First-principles data

Ir interstitial in a-ZrO₂, charge +2, mean over cells' lowest sites by DFT (r2SCAN) (remark: this method missed its lab check; a learned potential made the glass) → nearest-neighbour distance from Ir 2.00 angstrom